Within r2SCAN, rhombohedral AuNaF$_2$ [R$\bar{3}$m, rhombohedral] is found to have a net magnetic moment of 0.00 μB/atom. YIO4 [P2/c] was studied in HSE06, where its net magnetic moment equals 0.00 μB/atom. rhombohedral VLiN$_2$ [R$\bar{3}$m, rhombohedral] was studied in r2SCAN, where its volume equals 8.7 Å³/atom. Within rev-vdW-DF2, orthorhombic AgSeF$_5$ [Fmm2, orthorhombic] is found to have a net magnetic moment of 0.00 μB/atom. Within r2SCAN+rVV10, monoclinic SrSbSeF [C2/m, monoclinic] is found to have a formation energy of -2.25 eV/atom. rhombohedral Ge$_3$B$_2$O$_6$ [R$\bar{3}$c, rhombohedral] was studied in DD-r2SCANH with spin-orbit coupling, where its computed band gap equals 5.31 eV. rhombohedral BaHSI [R3m, rhombohedral] was studied in r2SCAN+rVV10, where its net magnetic moment equals 0.00 μB/atom. Within r2SCAN, tetragonal IrMg$_6$Ge$_2$H$_6$ [I4/mmm, tetragonal] is found to have a resistivity at 300 K of a square wire 8 nm wide in r2SCAN of 58.7 μΩ cm.